DFT results

HSE06-D3//r2SCAN+rVV10 gives EtSH adsorbed on fluorinated hexagonal La2O3(0001), with 15.0 F per nm² (coverage 0.83 per nm², intact) (remark: not checked against measurements; one of several forms of this termination; the surface is metastable, as it has a lower form) an adsorption energy (negative if bound) of -0.80 eV. HSE06 on r2SCAN geometries gives a Zn atom (bonded to 4 O; 2.10 Å from the defect) at an O vacancy with one H 3.9 Å away (charge -1; as H on metal; the missing O was bonded to 4 Zn; the metals nearest to the vacant site are Zn at 1.6 Å, Zn at 1.8 Å, Zn at 1.9 Å, Zn at 2.1 Å and Zn at 2.9 Å) in a-Ga-Zn-O (cation ratio Ga:Zn = 1:2) (remark: such values missed their lab check; a learned potential made the glass; it may ionize in a larger cell; metals trap two of the electrons, and in HSE06 such forms are almost never as stable as charge +1) a quadrupole coupling C_Q of ⁶⁷Zn of -20.5 MHz. DFT-r2SCAN gives a sulfur substitutional on nitrogen complexed with a silicon substitutional on aluminum in wurtzite aluminium nitride (in its lowest form at each charge) (remark: not checked against measurements) a relaxation volume (charge +1, Fermi level at the valence band top) of 11.2 Å³, a relaxation volume (charge +1, Fermi level at the conduction band bottom) of 18.0 Å³, a slope of the formation energy with tensile biaxial strain in the (001) plane (charge +1, Fermi level at the valence band top) of -83 meV/%, a slope of the formation energy with tensile strain under uniaxial stress along [100] (charge +1, Fermi level at the valence band top, minimum over orientations) of -37 meV/% and a slope of the formation energy with tensile strain under uniaxial stress along [100] (charge +1, Fermi level at the valence band top, maximum over orientations) of -15 meV/%. DFT-HSE06 gives a magnesium substitutional on silicon complexed with a phosphorus substitutional on silicon in 4H-carborundum (4H polytype, charge 0, spin 1/2, on the quasi-cubic site of Si and the quasi-cubic site of Si, about C1 symmetry, nucleus: C with 3 Si at 1.85 to 1.87 Å and 1 Mg at 2.19 Å, with the most spin) a principal ¹³C hyperfine value (smallest in size) of -4.11 MHz, a principal ¹³C hyperfine value (middle in size) of -4.16 MHz, a principal ¹³C hyperfine value (largest in size) of 153 MHz and a core-polarization part of the isotropic ¹³C hyperfine coupling of -60.2 MHz. HSE06 ΔSCF on r2SCAN+rVV10 geometries gives an F atom (in C4F5; bonded to C; one of 4 alike) of reacted hexafluorobutadiene (split into C4F5 (on Hf and O) and F (on Hf)) on fluorine-terminated m-HfO2(001) with a bridging F density of 7.6 nm⁻² (coverage 0.95 per nm²) (remark: not checked against measurements; one of several forms of this termination; the surface is metastable, as it has a lower form; other products may be lower) a core-level F 1s binding-energy shift (relative to F bonded to C in gaseous C4F6, F-C 1.31 Å) of -0.86 eV. ωB97M-V//r2SCAN+rVV10 gives SiMe3(NMe2) adsorbed on fluorinated α-Al2O3(1-102), with 8.2 terminal F and 8.2 bridging F per nm² (coverage 0.82 per nm², intact) (remark: not checked against measurements; the surface is metastable, as it has a lower form; a bond of the surface opens) an adsorption energy (negative if bound) of -2.31 eV. harmonic transition-state theory on RPBE//rev-vdW-DF2 predicts that Al(hfac)* to Al* + hfac* on copper(111) (hfac: hexafluoroacetylacetonate) has a log10 of the forward rate constant in s⁻¹ (200 °C) of -16.8, a log10 of the forward rate constant in s⁻¹ (300 °C) of -11.3, a log10 of the forward rate constant in s⁻¹ (400 °C) of -7.5 and a log10 of the backward rate constant in s⁻¹ (300 °C, per site at unit coverages) of 13.1. harmonic transition-state theory on rev-vdW-DF2 gives the CHCHCHC + O → CCHCHC + OH reaction with all species adsorbed on Ir(100) (remark: this method missed its lab check on barriers) a log10 of the forward rate constant in s⁻¹ (200 °C, per site at unit coverages) of 5.4, a log10 of the forward rate constant in s⁻¹ (300 °C, per site at unit coverages) of 6.7, a log10 of the forward rate constant in s⁻¹ (400 °C, per site at unit coverages) of 7.6 and a log10 of the backward rate constant in s⁻¹ (300 °C, per site at unit coverages) of 4.5.